Calculated properties

trigonal Pb₃Zn₃Se₅Te (P3m1) by HLE16 -> me* 1.21 m0
ZnSb2O6 (P-31m) by DFT-PBEsol -> me* 0.22 m0